Task: estimate the PBEsol result for Al2CuSe3Br in #8 (lattice fixed to that of CuAl2Se3I).
Answer: lowest optical phonon at the zone centre (negative if imaginary) 45.89 cm⁻¹

Task: estimate the r2SCAN+SOC result for AlGa2InN2Sb2 in #6.
Answer: energy of formation -0.12 eV per atom